gaseous SiF2I2⁺, doublet, cation of: difluorodiiodosilane by ωB97X-D3(BJ) => Hirshfeld charge on the Si atom 0.52 e, Hirshfeld charge on each F atom -0.13 e, Hirshfeld charge on each I atom 0.36 e, Hirshfeld spin population on the Si atom 0.01, Hirshfeld spin population on each F atom 0.00, Hirshfeld spin population on each I atom 0.50
gaseous Si(O)H⁻, singlet, anion of: hydridooxosilicon by ωB97X-D3(BJ) => Hirshfeld charge on the Si atom -0.19 e, Hirshfeld charge on the O atom -0.61 e, Hirshfeld charge on the H atom -0.21 e
gaseous SiCl(OH), name: chloro(hydroxo)silicon by ωB97X-D3(BJ) => Hirshfeld charge on the Si atom 0.31 e, Hirshfeld charge on the Cl atom -0.18 e, Hirshfeld charge on the hydroxo ligand -0.13 e
gaseous SiMe2(nBu)⁺, singlet, cation of: butyldimethylsilicon by ωB97X-D3(BJ) => Hirshfeld charge on the Si atom 0.58 e, Hirshfeld charge on each methyl ligand 0.05 e, Hirshfeld charge on the butyl ligand 0.31 e